crystal & system & functional & remark & infrared intensity per cell of a single line as high as the gain peak [km/mol] \\
\hline
otherwise H-passivated (111) surface of Si & gain peak (mostly the scissor of PH2 bonded to Si) in the infrared difference spectrum (after less before, reacting groups only, field normal to the surface, 20 cm-1 line width) of the step PH3(g) → PH2* + H* (at two neighbouring top atoms (bare Si and bare Si)), cell area 1.2 nm² & r2SCAN+rVV10 & not checked against measurements; this method's intensities are noisy on Si and Ge, and weak ones by twofold or more; the product may have lower forms & 2.8 \\
α-cristobalite SiO2(101) with 4.9 single silanols per nm² & gain peak (mostly the O-H stretch of hydrogen-bonded OH bonded to Si) in the infrared difference spectrum (after less before, reacting groups only, field normal to the surface, 20 cm-1 line width) of the step O-H* + Ru(EtCp)(dmpd) → O-Ru(EtCp)* + Hdmpd (dmpd = 2,4-dimethylpentadienyl), 1.6 nm² cell & r2SCAN+rVV10 & not checked against measurements; the product may have lower forms & 20 \\